Simulation summary

When Sc4Se4TeS [C2/m] is calculated with r2SCAN+rVV10, the E_form is -1.83 eV atom⁻¹.